DFT results

Calculations on the gas-phase dissociative ionization e⁻ + TaO(OH)(OtBu)2 → Ta(OH)(OtBu)2⁺ + O + 2 e⁻ with r2SCAN-D4//ωB97X-D3(BJ) (remark: not checked against measurements) yield a thermochemical reaction threshold ΔE(0 K) of 13.61 eV.
With rev-vdW-DF2, we obtain for N adsorbed on Cu(100) (least strongly bound atom of the N adlayer (5.1 nm⁻², 3 per cell), lowest-energy site, other adatoms remaining on the surface) (remark: metastable, as a structure with two adatoms bonded lies lower) a height of N relative to the top atomic plane of the clean surface of 0.52 angstrom, a closest nitrogen–copper contact distance of 1.81 angstrom, a minimum separation between this N and the remaining N adatoms of 3.61 angstrom and a Bader charge of the nitrogen atom of -1.07 e.
Calculations on Al(CH3)ClI* → AlClI* + CH3* on D0₂₃ ZrAl3(110) (Al-terminated) with harmonic transition-state theory on rev-vdW-DF2 (remark: this method missed its lab check on barriers) yield a log₁₀ of the forward rate constant kf (s⁻¹) at 200 °C of 9.7, a log₁₀ of the forward rate constant kf (s⁻¹) at 300 °C of 10.2, a log₁₀ of the forward rate constant kf (s⁻¹) at 400 °C of 10.5, a log10 kb (s⁻¹ per site, unit coverages) at 300 °C of 11.5 and a log10 γ at 300 °C, γ = reaction probability per gas-surface collision of 0.0.
With RPBE//rev-vdW-DF2, we obtain for CH3CHI adsorbed on Ir(111) precovered with 2.9 CH2CHCH2 per nm² (1.03 nm² cell) (remark: the same calculation in rev-vdW-DF2 missed its lab check on clean surfaces) a reaction energy to form it from the gases CH4, HI and H2 of 2.90 eV.
Calculations on the reaction SiF4(g) → SiF3* + F* (dissociative adsorption; SiF3 goes to the Si atom and F to the C atom) at an atom of a step's edge and the lower terrace's nearest (bare Si and bare C) on otherwise H-covered 4H-SiC(000-1) with bilayer steps (2.62 nm² cell) with transition-state theory on RPBE//r2SCAN+rVV10 (remark: r2SCAN+rVV10 missed its lab check on barriers; a barrierless path may exist; a lower path may exist) yield a log10 r (r in s⁻¹ per free site), from the gas phase at 1 Torr and 1100 °C of -2.0, a log10 r (r in s⁻¹ per free site), from the gas phase at 1 Torr and 1350 °C of -1.1 and a log10 r (r in s⁻¹ per free site), from the gas phase at 1 Torr and 1600 °C of -0.5.
Calculations on B on Ge's site next to S on Ge's site in diamond-cubic Ge (space group Fd-3m) (at the measured lattice, charge 0, spin 1/2, about Cs symmetry, nucleus: Ge with 4 Ge at 2.44 to 2.45 Å, 3.94 Å from the atom with the most spin, mean of 2 alike) with hybrid DFT (HSE06) (remark: the isotropic part lacks core polarization) yield a smallest-magnitude principal value of the ⁷³Ge hyperfine tensor of -14.8 MHz, an intermediate-magnitude principal value of the ⁷³Ge hyperfine tensor of -15.4 MHz and a principal ⁷³Ge HFCC of greatest magnitude of -19.0 MHz.
With rev-vdW-DF2, we obtain for the bond scission step AlH(CH3)2* → Al(CH3)2* + H* on the Al/Sc-terminated (111) facet of Al3Sc at an initial coverage of 8.6 Cl* per nm² (simulation cell of 1.16 nm² in the surface plane) (remark: this method missed its lab check on clean surfaces' barriers; the saddle has no imaginary mode on a rigid slab; the layer rearranges into a higher form than its reference, and a lower one may exist) a reaction barrier measured from the adsorbed reactant of 0.05 eV.
With LAK with a full core hole on r2SCAN geometries, we obtain for an O atom (neighbours Ga at 1.76 Å (which has 4 O), Ga at 1.78 Å (4 O)) in non-crystalline Ga2O3 (quenched structure 5, no defects, broadening of 1 eV, energy axis shifted so the ZnO peak matches experiment) (remark: such values missed their lab check; a learned potential made the glass) an E_onset (O K-edge, σ = 0.25 Mb) of 531.61 eV, a center of gravity of the O K-edge absorption from 528 to 548 eV of 538.30 eV, an O K-edge XANES peak energy (peak 1 of 2) of 534.4 eV and an E_peak (O K-edge XAS, 2nd of 2 peaks) of 541.8 eV.
With RPBE on rescaled rev-vdW-DF2 geometries, we obtain for a layer of atomic F on the Mo(110) surface (10.7 F atoms/nm²) (remark: the same calculation in rev-vdW-DF2 missed its lab check on pure metals) an E_ads per F atom vs. gas-phase HF − ½ H2, negative when exothermic of -0.95 eV.
Calculations on lead-doped Si3Ge (P-4m2) with [Pb_Si] = 1.5×10²¹ cm⁻³ (4.17% of that sublattice) (ordered alloy, neutral dopants (periodic supercell), site neighbored by 2 Si and 2 Ge, pristine r2SCAN lattice, site symmetry mm2, spin-orbit coupling excluded) with LAK on r2SCAN geometries (remark: not checked against measurements; another form is close in energy, and other methods may prefer it) yield a doping-induced shift of the lowest sublevel of the split valence band edge of 0.108 eV, a spectral weight carried by the lowest component of the split valence band maximum of 46 %, a shift caused by doping in the second lowest of the levels split from the top of the valence band of 0.162 eV and a spectral weight in the next-to-lowest level arising from valence band edge splitting of 45 %.
With HSE06 on r2SCAN geometries, we obtain for α-Ga2O3:Nb (R-3c) with Nb_Ga on 6.25% of Ga sites, 2.6×10²¹ cm⁻³ (periodically doped with neutral impurities, r2SCAN cell parameters from before doping, excluding SOC) (remark: not checked against measurements) a doping-induced valence band edge shift (aligned at the host cores) of -0.082 eV, a spectral weight PKm(k) of the valence band edge state of 94 %, a niobium character of the valence band edge of 0.2 %, a valence-band-edge spin splitting ΔEv (minority − majority) of 0.017 eV, an energy shift of the bottom of the conduction band on doping, with the cores of the host atoms lined up of 0.220 eV and a CBM spectral weight of 93 %.
Calculations on host Al-O bond close to the interface of an amorphous Al2O3 film on amorphous SiO2 (0.1 Å into the amorphous Al2O3 from interface 2, total charge 0, reaction: Al-O + H2 → Al-H + H-O) with DFT (r2SCAN) (remark: one path at one site in one model; the bonds that change differ from those named; more than one step, with one saddle converged; only H's modes are counted, with one too many at the saddle; not checked against measurements) yield a zero-point vibrational energy (ZPVE) correction to the forward barrier height, with H of 0.099 eV, a zero-point energy of the transition state minus that of the reactant state, with deuterium of 0.070 eV, a zero-point energy correction to the reverse barrier for hydrogen of -0.025 eV, a ZPE correction to the reverse activation energy (D) of -0.018 eV, a ΔZPE of reaction for H of 0.124 eV and a reaction ZPE change, products minus reactants, with D of 0.087 eV.
Calculations on outdiffusion of oxygen at the NiSi2(111) surface with Si termination (least tightly bound of 3 adsorbed O per cell (5.9 per nm²), returning to its most stable surface site from its most stable site up to 2.58 Å below, with the others kept on the surface) with RPBE on rescaled rev-vdW-DF2 geometries (remark: not checked against measurements; the layer reconstructs the surface, and other reconstructions may be lower; a whole plane shifted sideways, so it may depend on the slab's size; the saddle leads to a state with a displaced host atom; not the effective barrier, as the route passes a lower minimum that would trap the atom) yield an ETS − EIS without zero-point energy of 0.08 eV.
With DFT (PBEsol), we obtain for the band of the antisymmetric N-H stretch of hydrogen-bonded NH2 bonded to Si (one mode per cell) at the reacting site after the step Ru(chd)(CO)3 → Ru(chd)(CO)2* + CO (chd = 1,3-cyclohexadiene) on β-Si3N4(0001) surface terminated with 6.0 NH2 and 6.0 NH per nm² (lateral cell size 1.5 nm²) (remark: the product may have lower forms) a mean bond distance of the stretching bonds of 1.020 angstrom.
With r2SCAN+rVV10, we obtain for one adsorbed Al atom on an Rh(100) substrate (remark: the program warned about an electronic state) an energy change on exchange with a surface atom of 0.275 eV.
With hybrid DFT (HSE06), we obtain for Ge on Mg's site in MgO (space group Fm-3m) (net spin 0 μB at charge +2 and 1 μB at charge +1) (remark: one charge is never the lowest (negative U); such values missed their lab check) an E_rel (q = +2, from the q = +1 geometry) of 2.07 eV, a HR factor, q = +2, starting at the q = +1 geometry of 27, a ħΩ (charge +2, +2/+1 configuration coordinate) of 75 meV, a ħΩ (charge +1, +2/+1 configuration coordinate) of 68 meV and an emission linewidth at 0 K for hole capture by the +1 charge state of 0.87 eV.
Calculations on the transition state of the gas-phase protolysis WO2Cl2 + (CH3)3CNH2 → WO2((CH3)3CNH)Cl + HCl (S = 0 pathway) with ωB97X-D3(BJ) yield a r_H–Cl (forming bond) of 1.42 angstrom and a Mayer's bond order for the nascent hydrogen-chlorine bond of 0.71.
With DFT (r2SCAN), we obtain for an In vacancy near the interface of Al2O3 on In0.5Ga0.5As(110) (2.6 Å into the In0.5Ga0.5As from interface 2, the lower (110) face of In0.5Ga0.5As against Al2O3, at a site bonded to 4 As, Fermi level at the VBM of In0.5Ga0.5As, against tetragonal In) (remark: one site in one model; includes a wider rearrangement of the stack; not checked against measurements) an E_f (q = 0) of 2.55 eV.
Calculations on the nearest metal to an H on metal at an O vacancy holding one H (charge +1) in amorphous Ga-Zn oxide (Ga:Zn = 5:1) with HSE06 ΔSCF on r2SCAN geometries (remark: not checked against measurements; a learned potential made the glass; without the cell's charged background, about 0.2 eV higher per unit of positive charge; some sites include a lasting rearrangement of the glass) yield an average Ga 2p binding energy shift for 24 sites occupied by Ga, with respect to the Ga average in the defect-free film of 0.07 eV, a minimum Ga 2p core-level shift (CLS) across 24 Ga sites, referenced to the mean Ga binding energy in the defect-free film of -0.68 eV and a XPS binding-energy shift of Ga 2p from the gallium average in the defect-free film (highest value among 24 sites where the probed atom is Ga) of 0.71 eV.
With DFT (r2SCAN), we obtain for interstitial Zn in amorphous Ru50Ta50 (inserted into the largest voids, then relaxed, average over sites) (remark: this method missed its lab check; a learned potential made the glass; some hops end in hardly any well; single hops understate the barrier to diffusion) a migration barrier of the lowest-energy single hop, relative to its starting site of 1.25 eV.
With DFT (r2SCAN), we obtain for the complex formed by an Al substitutional on Y and a Si substitutional on Y in cubic yttrium oxide (space group Ia-3) (charge -1, on the Y site with 6 O at 2.28 Å and the Y site with 6 O at 2.25 to 2.33 Å, atom: Al with 4 O at 1.79 to 1.88 Å, part of the defect) a net Bader charge on Al in the ground state of 2.47 e.
With hybrid DFT (HSE06), we obtain for interstitial Ti in zinc-blende GaAs (space group F-43m) (charge +1, spin 3/2, about Td symmetry, nucleus: As with 4 Ga at 2.46 to 2.53 Å and 1 Ti at 2.85 Å, 2.85 Å from the atom with the most spin, mean of 6 alike) an arsenic-75 quadrupolar coupling constant CQ of -11.8 MHz, a nuclear quadrupole coupling asymmetry η of 0.83, a Voronoi atomic spin population ρ of 0.082 electrons, a PAW-sphere p spin population of the atom of 0.024 electrons and a d-orbital spin population in the atom's PAW sphere of 0.003 electrons.
With DFT (r2SCAN), we obtain for Ca,Ta-codoped polar orthorhombic ZrO2 (Pca2₁) with 6.25% Ca and 12.5% Ta on the cation sites (zero stress, single Zr26Ta4Ca2O64 SQS, single domain, axis 1 ∥ long axis, axis 3 ∥ P (fluorite reference)) (remark: not checked against measurements) a stiffness coefficient C44 of 78 GPa, a stiffness coefficient C55 of 71 GPa and a stiffness coefficient C66 of 109 GPa.
Calculations on an O atom (neighbours Zn at 1.96 Å (which has 4 O), Zn at 2.04 Å (4 O), Zn at 2.05 Å (4 O), In at 2.14 Å (5 O); 2.43 Å from the defect) at an O vacancy (charge +2; the missing O was bonded to 1 In and 3 Zn; nearest metals Zn at 1.8 Å, Zn at 2.0 Å, Zn at 2.2 Å, In at 2.4 Å and Ga at 3.5 Å) in amorphous oxide with a metal composition of In:Ga:Zn = 1:1:4 with LAK with a full core hole on r2SCAN geometries (remark: such values missed their lab check; a learned potential made the glass) yield a defect-induced shift of the same atom's O K-edge onset of -0.30 eV and an O K-edge absorption centroid shift relative to the same atom without the defect of -0.01 eV.